Computed values

| Crystal | Case | Method | Remark | Result |
|---|---|---|---|---|
| the reaction Hf(MeCp)2(NH)* → Hf(MeCp)2N* + H* on Hf/N-terminated HfN(100) | - | harmonic transition-state theory on RPBE//rev-vdW-DF2 | an adsorbate's ring lies on the surface, and has nearly left its metal | log10 of the forward rate constant in s⁻¹ (200 °C) -4.8; log10 of the forward rate constant in s⁻¹ (300 °C) -1.7; log10 of the forward rate constant in s⁻¹ (400 °C) 0.6; log10 of the backward rate constant in s⁻¹ (300 °C, per site at unit coverages) -1.6 |
| CH2CHCH* → CHCHCH* + H* on the Al-terminated NiAl(100) surface | - | harmonic transition-state theory on optB88-vdW//rev-vdW-DF2 | the same calculation in rev-vdW-DF2 missed its lab check on barriers | log10 of the forward rate constant in s⁻¹ (200 °C) 5.5; log10 of the forward rate constant in s⁻¹ (300 °C) 6.9; log10 of the forward rate constant in s⁻¹ (400 °C) 7.9; log10 of the backward rate constant in s⁻¹ (300 °C, per site at unit coverages) -0.4 |
| reaction Mo(CH2CHCH2)Cp(CO)2* + O* → Mo(cyclo[CCHCHCHCH])(CH2CHCH2)(CO)2* + OH* on Mo(111) | - | harmonic transition-state theory on optB88-vdW//rev-vdW-DF2 | the same calculation in rev-vdW-DF2 missed its lab check on barriers | log10 of the forward rate constant in s⁻¹ (200 °C, per site at unit coverages) 6.2; log10 of the forward rate constant in s⁻¹ (300 °C, per site at unit coverages) 7.4; log10 of the forward rate constant in s⁻¹ (400 °C, per site at unit coverages) 8.2; log10 of the backward rate constant in s⁻¹ (300 °C, per site at unit coverages) 10.5 |
| reaction Al(N(CH3)2)(iPr-amd)* → Al(N(CH3)2)* + iPr-amd* on Al/Cu-terminated θ-CuAl2(101) | iPr-amd: N,N'-diisopropylacetamidinate | harmonic transition-state theory on RPBE//rev-vdW-DF2 | the saddle has no imaginary mode on a rigid slab; the surface itself rearranges; the barrier may be too low, as DFT didn't follow the whole path; DFT didn't follow the whole path | log10 of the forward rate constant in s⁻¹ (200 °C) -4.7; log10 of the forward rate constant in s⁻¹ (300 °C) -1.7; log10 of the forward rate constant in s⁻¹ (400 °C) 0.4; log10 of the backward rate constant in s⁻¹ (300 °C, per site at unit coverages) 5.9 |
| SiClI* → SiI* + Cl* on the Ni/Si-terminated NiSi(010) surface (lattice parameters b < a < c) | - | harmonic transition-state theory on r2SCAN+rVV10//rev-vdW-DF2 | the same calculation in rev-vdW-DF2 missed its lab check on barriers | log10 of the forward rate constant in s⁻¹ (200 °C) 4.8; log10 of the forward rate constant in s⁻¹ (300 °C) 6.2; log10 of the forward rate constant in s⁻¹ (400 °C) 7.1; log10 of the backward rate constant in s⁻¹ (300 °C, per site at unit coverages) 4.6 |
| reaction CH4* → CH3* + H* on Si-terminated tetragonal WSi2(112) precovered with 4.8 CH3 per nm² | slab cell with a surface area of 1.24 nm² | harmonic transition-state theory on optB88-vdW//rev-vdW-DF2 | the same calculation in rev-vdW-DF2 missed its lab check on clean surfaces' barriers | log10 of the forward rate constant in s⁻¹ (200 °C) -11.8; log10 of the forward rate constant in s⁻¹ (300 °C) -8.0; log10 of the forward rate constant in s⁻¹ (400 °C) -5.3; log10 of the backward rate constant in s⁻¹ (300 °C, per site at unit coverages) -0.1; log10 of the reaction probability per collision from the gas (300 °C, if the layer doesn't block it) -19.6 |
| the reaction CH3F* → CH3* + F* on Al/Ru-terminated RuAl(110) | - | harmonic transition-state theory on RPBE//rev-vdW-DF2 | the saddle is mainly another motion than the bond's breaking; further bonds break past the saddle; the reactant is unbound in this method, so this means little | log10 of the forward rate constant in s⁻¹ (200 °C) 6.4; log10 of the forward rate constant in s⁻¹ (300 °C) 7.4; log10 of the forward rate constant in s⁻¹ (400 °C) 8.1 |
| elementary step SiBr2CH3* + * → CH3* + SiBr2* on W(110) | - | harmonic transition-state theory on r2SCAN+rVV10//rev-vdW-DF2 | the same calculation in rev-vdW-DF2 missed its lab check on barriers; the barrier may be far too high, as the path may not begin at the reactant's lowest pose; only an estimate, as no saddle converged; a reactant or product has no intact minimum; further bonds break past the saddle | log10 of the forward rate constant in s⁻¹ (200 °C) -7.1; log10 of the forward rate constant in s⁻¹ (300 °C) -3.5; log10 of the forward rate constant in s⁻¹ (400 °C) -1.1 |
| reaction IrO(MeCp)* → IrO* + (MeCp)* on Ir(111) | - | harmonic transition-state theory on rev-vdW-DF2 | this method missed its lab check on barriers; an adsorbate's ring lies on the surface, and has nearly left its metal; the path may rise further; only an estimate, as no saddle converged | log10 of the forward rate constant in s⁻¹ (200 °C) 2.8; log10 of the forward rate constant in s⁻¹ (300 °C) 4.9; log10 of the forward rate constant in s⁻¹ (400 °C) 6.3 |
| the reaction MoCp2* → Mo(Cp)* + (Cp)* on Mo/N-terminated β-Mo2N(001) | - | harmonic transition-state theory on RPBE//rev-vdW-DF2 | an adsorbate's ring lies on the surface, and has nearly left its metal | log10 of the forward rate constant in s⁻¹ (200 °C) 8.2; log10 of the forward rate constant in s⁻¹ (300 °C) 9.3; log10 of the forward rate constant in s⁻¹ (400 °C) 10.1 |
| the reaction N2H4* → 2 NH2* on Ru(0001) precovered with 2.0 CH2CHCHCH2 per nm² | 1.02 nm² cell | harmonic transition-state theory on rev-vdW-DF2 | this method missed its lab check on clean surfaces' barriers | log10 of the forward rate constant in s⁻¹ (200 °C) 9.5; log10 of the forward rate constant in s⁻¹ (300 °C) 10.2; log10 of the forward rate constant in s⁻¹ (400 °C) 10.6; log10 of the backward rate constant in s⁻¹ (300 °C, per site at unit coverages) -7.2 |
| reaction cyclo[CH(Si)CHCHCHCH]* → (Cp)* + Si* on Si-terminated HfSi(210) (axes b < c < a) | - | harmonic transition-state theory on r2SCAN+rVV10//rev-vdW-DF2 | the same calculation in rev-vdW-DF2 missed its lab check on barriers; the barrier may be too low, as DFT didn't follow the whole path | log10 of the forward rate constant in s⁻¹ (200 °C) 10.3; log10 of the forward rate constant in s⁻¹ (300 °C) 10.8; log10 of the forward rate constant in s⁻¹ (400 °C) 11.2; log10 of the backward rate constant in s⁻¹ (300 °C, per site at unit coverages) 3.1 |
| reaction SiH3N(CH3)2* → N(CH3)2* + SiH3* on Si-terminated PtSi(011) (axes b < a < c) precovered with 5.1 F per nm² | slab cell with a surface area of 1.58 nm² | harmonic transition-state theory on rev-vdW-DF2 | this method missed its lab check on clean surfaces' barriers; the surface itself rearranges; the layer rearranges into a higher form than its reference, and a lower one may exist; may be too fast, as any rise to the separated fragments isn't counted | log10 of the forward rate constant in s⁻¹ (200 °C) 1.7; log10 of the forward rate constant in s⁻¹ (300 °C) 3.4; log10 of the forward rate constant in s⁻¹ (400 °C) 4.6 |
| AlHBr* → AlH* + Br* on the Al-terminated D0₂₃ ZrAl3(110) surface | - | harmonic transition-state theory on optB88-vdW//rev-vdW-DF2 | the same calculation in rev-vdW-DF2 missed its lab check on barriers | log10 of the forward rate constant in s⁻¹ (200 °C) 11.3; log10 of the forward rate constant in s⁻¹ (300 °C) 11.6; log10 of the forward rate constant in s⁻¹ (400 °C) 11.8; log10 of the backward rate constant in s⁻¹ (300 °C, per site at unit coverages) 10.7 |
| reaction Sc(acac)3* → Sc(CH3C(O)CHC(CH2)O)(acac)2* + H* on Al/Sc-terminated Al3Sc(111) precovered with 15.3 Al per nm² | 2.03 nm² cell, acac: acetylacetonate | harmonic transition-state theory on optB88-vdW//rev-vdW-DF2 | the same calculation in rev-vdW-DF2 missed its lab check on clean surfaces' barriers; the surface itself rearranges; an adsorbed state may be short-lived; the layer rearranges into a higher form than its reference, and a lower one may exist; may be too fast, as any rise to the separated fragments isn't counted | log10 of the forward rate constant in s⁻¹ (200 °C) 3.6; log10 of the forward rate constant in s⁻¹ (300 °C) 5.2; log10 of the forward rate constant in s⁻¹ (400 °C) 6.4 |
| dissociation of SiI3N(C(CH3)(NCH3))(CH3)* into Me-amd* and SiI3* on Co/Si-terminated CoSi2(110) | Me-amd: N,N'-dimethylacetamidinate | harmonic transition-state theory on optB88-vdW//rev-vdW-DF2 | the same calculation in rev-vdW-DF2 missed its lab check on barriers; a lower, chelated state may have been missed; the saddle is mainly another motion than the bond's breaking; further bonds break past the saddle | log10 of the forward rate constant in s⁻¹ (200 °C) 9.6; log10 of the forward rate constant in s⁻¹ (300 °C) 10.3; log10 of the forward rate constant in s⁻¹ (400 °C) 10.7 |
| Al(CH3)2Cl2* → Al(CH3)2Cl* + Cl* step on the (001) face of Al/Cu-terminated η2-CuAl, indexed with b < c < a | - | harmonic transition-state theory on RPBE//rev-vdW-DF2 | no saddle, as the path falls straight to the products | log10 of the forward rate constant in s⁻¹ (200 °C) 10.6; log10 of the forward rate constant in s⁻¹ (300 °C) 10.9; log10 of the forward rate constant in s⁻¹ (400 °C) 11.0; log10 of the backward rate constant in s⁻¹ (300 °C, per site at unit coverages) 10.1 |
| the reaction SiH3CH3* → SiH2CH3* + H* on Si-terminated MnP-type RhSi(011) (axes b < a < c) precovered with 8.8 CH3 per nm² | 1.58 nm² cell | harmonic transition-state theory on rev-vdW-DF2 | this method missed its lab check on clean surfaces' barriers; the layer rearranges into a lower form than its reference; the layer has a lower arrangement that the search missed; the barrier may be too high, as the path starts above the reactants' lowest state; counts from the reactant's rearranged layer; the top may be too high, as its layer is in a higher form than the reactant's; the search may have missed a lower arrangement of the layer | log10 of the forward rate constant in s⁻¹ (200 °C) -3.1; log10 of the forward rate constant in s⁻¹ (300 °C) -0.8; log10 of the forward rate constant in s⁻¹ (400 °C) 0.7 |
| the reaction Rh(MeCp)(chd)* + O* → Rh(MeCp)* + cyclo[CH(O)CHCH2CH2CHCH]* on Rh(100) | chd: 1,3-cyclohexadiene | harmonic transition-state theory on optB88-vdW//rev-vdW-DF2 | the same calculation in rev-vdW-DF2 missed its lab check on barriers; an adsorbed state has a lower form, perhaps behind a barrier; the path may rise further; only an estimate, as no saddle converged | log10 of the forward rate constant in s⁻¹ (200 °C, per site at unit coverages) 5.7; log10 of the forward rate constant in s⁻¹ (300 °C, per site at unit coverages) 6.7; log10 of the forward rate constant in s⁻¹ (400 °C, per site at unit coverages) 7.4 |
| Ni(tmeda)Cl2* + Al(CH3)3* → Ni(tmeda)Cl* + Al(CH3)3Cl* on the Al-terminated Ni2Al3(10-11) surface | tmeda: tetramethylethylenediamine | harmonic transition-state theory on r2SCAN+rVV10//rev-vdW-DF2 | the same calculation in rev-vdW-DF2 missed its lab check on barriers; only an estimate, as no saddle converged | log10 of the forward rate constant in s⁻¹ (200 °C, per site at unit coverages) 3.4; log10 of the forward rate constant in s⁻¹ (300 °C, per site at unit coverages) 5.2; log10 of the forward rate constant in s⁻¹ (400 °C, per site at unit coverages) 6.5; log10 of the backward rate constant in s⁻¹ (300 °C, per site at unit coverages) 2.6 |
| reaction Ru(C6H6)* → Ru(cyclo[CCHCHCHCHCH])* + H* on Ru/Si-terminated CsCl-type RuSi(110) precovered with 14.4 Si per nm² | slab cell with a surface area of 0.97 nm² | harmonic transition-state theory on r2SCAN+rVV10//rev-vdW-DF2 | the same calculation in rev-vdW-DF2 missed its lab check on clean surfaces' barriers; the surface itself rearranges; the barrier may be too low, as DFT didn't follow the whole path | log10 of the forward rate constant in s⁻¹ (200 °C) -4.1; log10 of the forward rate constant in s⁻¹ (300 °C) -1.0; log10 of the forward rate constant in s⁻¹ (400 °C) 1.2; log10 of the backward rate constant in s⁻¹ (300 °C, per site at unit coverages) 0.8 |
| SiHCl3* → SiHCl2* + Cl* step on Si-terminated NiSi2(111) at a CO precoverage of 7.8 nm⁻² | slab cell with a surface area of 1.15 nm² | harmonic transition-state theory on RPBE//rev-vdW-DF2 | the surface itself rearranges; the layer rearranges into a lower form than its reference; the layer has a lower arrangement that the search missed; counts from the reactant's rearranged layer; the top may be too high, as its layer is in a higher form than the reactant's; the layer is metastable; the barrier may be too low, as DFT didn't follow the whole path; the reactant is unbound in this method, so this means little | log10 of the forward rate constant in s⁻¹ (200 °C) 2.7; log10 of the forward rate constant in s⁻¹ (300 °C) 4.5; log10 of the forward rate constant in s⁻¹ (400 °C) 5.8 |
| the reaction CH3C* → CH3* + C* on Si/Ti-terminated Ti5Si3(0001) | - | harmonic transition-state theory on RPBE//rev-vdW-DF2 | the program warned about an electronic state; the barrier may be far too high, as the top wasn't joined to the reactant; no saddle, as the path falls straight to the products | log10 of the forward rate constant in s⁻¹ (200 °C) -3.6; log10 of the forward rate constant in s⁻¹ (300 °C) -0.9; log10 of the forward rate constant in s⁻¹ (400 °C) 1.1 |
| PtF6* dissociation to PtF5* + F* at the (111) surface of platinum | - | harmonic transition-state theory on RPBE//rev-vdW-DF2 | - | log10 of the forward rate constant in s⁻¹ (200 °C) 3.4; log10 of the forward rate constant in s⁻¹ (300 °C) 5.1; log10 of the forward rate constant in s⁻¹ (400 °C) 6.3; log10 of the backward rate constant in s⁻¹ (300 °C, per site at unit coverages) 4.3; log10 of the reaction probability per collision from the gas (300 °C) 0.0 |